Compound  Space group  Method  Result
MgPt3Cu2  Cmmm  r2SCAN  interband imaginary permittivity ε″ at 0.5 eV 72; interband imaginary permittivity ε″ at 0.75 eV 44; interband imaginary permittivity ε″ at 1 eV 30; interband imaginary permittivity ε″ at 1.25 eV 23; interband imaginary permittivity ε″ at 1.5 eV 20; interband imaginary permittivity ε″ at 2 eV 16
RuCrNb2  P4/mmm  r2SCAN  interband imaginary permittivity ε″ at 0.5 eV 68; interband imaginary permittivity ε″ at 0.75 eV 54; interband imaginary permittivity ε″ at 1 eV 44; interband imaginary permittivity ε″ at 1.25 eV 43; interband imaginary permittivity ε″ at 1.5 eV 45; interband imaginary permittivity ε″ at 2 eV 36
Cu3Sr  P63/mmc  r2SCAN  interband imaginary permittivity ε″ at 3 eV 4.9; interband imaginary permittivity ε″ at 5 eV 2.8
Ag3Cu5  P4/mmm  r2SCAN  interband imaginary permittivity ε″ at 0.5 eV 15; interband imaginary permittivity ε″ at 0.75 eV 8.2; interband imaginary permittivity ε″ at 1 eV 7.7; interband imaginary permittivity ε″ at 1.25 eV 4.2; interband imaginary permittivity ε″ at 1.5 eV 2.4; interband imaginary permittivity ε″ at 2 eV 5.1
Cr  Im-3m  r2SCAN  interband imaginary permittivity ε″ at 0.5 eV 12; interband imaginary permittivity ε″ at 0.75 eV 18; interband imaginary permittivity ε″ at 1 eV 21; interband imaginary permittivity ε″ at 1.25 eV 23; interband imaginary permittivity ε″ at 1.5 eV 29; interband imaginary permittivity ε″ at 2 eV 24
In4CoSc5  P4/mmm  r2SCAN  interband imaginary permittivity ε″ at 3 eV 15; interband imaginary permittivity ε″ at 5 eV 9.9
GaCoFe2  F-43m  r2SCAN  interband imaginary permittivity ε″ at 0.5 eV 26; interband imaginary permittivity ε″ at 0.75 eV 10; interband imaginary permittivity ε″ at 1 eV 3.8; interband imaginary permittivity ε″ at 1.25 eV 6.2; interband imaginary permittivity ε″ at 1.5 eV 27; interband imaginary permittivity ε″ at 2 eV 23
La2Rh3ZnSn4  P-4m2  r2SCAN  interband imaginary permittivity ε″ at 3 eV 8.8; interband imaginary permittivity ε″ at 5 eV 8.1
Au4Ag3Pd2  C2/m  r2SCAN  interband imaginary permittivity ε″ at 0.5 eV 83; interband imaginary permittivity ε″ at 0.75 eV 20; interband imaginary permittivity ε″ at 1 eV 9.7; interband imaginary permittivity ε″ at 1.25 eV 8.7; interband imaginary permittivity ε″ at 1.5 eV 12; interband imaginary permittivity ε″ at 2 eV 11
GaPd2Mg2Sc  Pmc21  r2SCAN  interband imaginary permittivity ε″ at 3 eV 9.9; interband imaginary permittivity ε″ at 5 eV 4.8
Ca2LaAg2Sn2  R-3m  r2SCAN  interband imaginary permittivity ε″ at 0.5 eV 15; interband imaginary permittivity ε″ at 0.75 eV 9.8; interband imaginary permittivity ε″ at 1 eV 11; interband imaginary permittivity ε″ at 1.25 eV 18; interband imaginary permittivity ε″ at 1.5 eV 21; interband imaginary permittivity ε″ at 2 eV 17
BiIn2Zn2  P4/mbm  r2SCAN  interband imaginary permittivity ε″ at 3 eV 8.8; interband imaginary permittivity ε″ at 5 eV 2.0